{"formula": "m-HfO₂", "case": "O self-interstitial complexed with Sn at the Hf position (Oᵢ–Sn(Hf)), charge -2, atom: Sn with 7 O at 2.03 to 2.32 Å, part of the defect", "xc": "r2SCAN ΔSCF", "remark": "such values missed their lab check, which had only other elements", "Sn 3d core-level shift with respect to Sn_Hf in the 0 charge state [eV]": -0.32, "Sn 3d BE shift due to initial-state effects, relative to the Sn-on-Hf defect at q = 0 [eV]": -0.28, "final-state relaxation contribution to the Sn 3d BE shift (reference: Sn on the Hf sublattice at charge 0) [eV]": -0.04}